First-principles data

tetragonal Cu3Ag [I4/mmm] / GGA-PBEsol / volume 12.8 Å³ per atom